Within BEEF-vdW, Sr4CaCdPNBi2 (P4mm) is found to have a highest zone-center phonon frequency of the computed cell of 515.3 cm-1.

Within MACE-MPA-0 (machine-learned potential), Zr8CrFe2Pt (C222) is found to have a highest zone-center phonon frequency of the computed cell of 192.5 cm-1 and a mixing energy relative to Zr8Fe3Pt and Zr8Cr3Pt in the C222 structure of 9.904 meV/atom.

Within PBEsol, ordered YSc2In0.5Ga0.5C (I4/mmm) is found to have a highest zone-center phonon frequency of the computed cell of 538.6 cm-1, a mixing energy relative to YSc2InC and YSc2GaC in the P4/mmm structure of 3.026 meV/atom, a Poisson's ratio ν_H in the Hill approximation of 0.183, a v_L (polycrystal) of 6.467 km/s, a v_t (polycrystal) of 4.028 km/s and a Debye temperature (elastic) of 491.3 K.

Within PET-OMat-S+D3(BJ) (machine-learned potential), Cs4CdFeF8 (Cmmm) is found to have a highest zone-center phonon frequency of the computed cell of 418.8 cm-1 and a mixing energy relative to Cs2CdF4 and Cs2FeF4 in the I4/mmm structure of -3.485 meV/atom.

Within PET-OMAD-S (machine-learned potential), ordered Cs0.5Rb0.5NaZnS2 (C2) is found to have a highest zone-center phonon frequency of the computed cell of 319.8 cm-1 and a mixing energy relative to CsNaZnS2 and RbNaZnS2 in the C2/c structure of 1.856 meV/atom.

Within MACE-MPA-0 (machine-learned potential), Ni3Ag5Au4In4 (P-43m) is found to have a highest zone-center phonon frequency of the computed cell of 178.8 cm-1.

Within r2SCAN, SnGe2Si3N8 (Cc) is found to have a highest zone-center phonon frequency of the computed cell of 1026 cm-1 and a mixing energy relative to Ge3Si3N8 and Sn3Si3N8 in the Cc structure of 3.110 meV/atom.

Se2PtS6 (C2/m) was studied in PET-MAD-S 1.6+D3(BJ) (machine-learned potential), where its highest zone-center phonon frequency of the computed cell equals 353.6 cm-1.

Within CHGNet 0.3.0 (machine-learned potential), Ti3VO8 (C222) is found to have a highest zone-center phonon frequency of the computed cell of 702.0 cm-1 and a mixing energy relative to TiO2 and VO2 in the I41/amd structure of -1.673 meV/atom.

Sn4Cd5PbSe2Te8 (Amm2) was studied in PET-OMAD-S (machine-learned potential), where its highest zone-center phonon frequency of the computed cell equals 146.9 cm-1.

Within PBEsol, ordered Ba0.5Sr0.5Ca2PSb (I4mm) is found to have a highest zone-center phonon frequency of the computed cell of 339.0 cm-1 and a mixing energy relative to BaCa2PSb and SrCa2PSb in the P4mm structure of 5.046 meV/atom.

La2Ce4CoSn2 (Amm2) was studied in PET-OMat-S (machine-learned potential) (remark: doubtful: it relaxed to a cell whose proportions differ from the given one's by over 8%), where its highest zone-center phonon frequency of the computed cell equals 143.2 cm-1 and its mixing energy relative to La6CoSn2 and Ce6CoSn2 in the P-62m structure equals 31.95 meV/atom.

Within PBEsol, Hf2ZrNiPd3As4 (Cm) is found to have a highest zone-center phonon frequency of the computed cell of 248.1 cm-1 and a mixing energy relative to Hf2ZrNi4As4 and Hf2ZrPd4As4 in the I-42m structure of 2.855 meV/atom.

hexagonal SrNiO3 was studied in HISS+SOC, where its highest zone-center phonon frequency of the computed cell equals 723.5 cm-1.

ZnCd5SnO8 (Immm) was studied in SevenNet-l3i5 (machine-learned potential), where its highest zone-center phonon frequency of the computed cell equals 503.9 cm-1.

Within PET-OMAD-S (machine-learned potential), La3MoW2N6 (C2/m) is found to have a highest zone-center phonon frequency of the computed cell of 751.9 cm-1.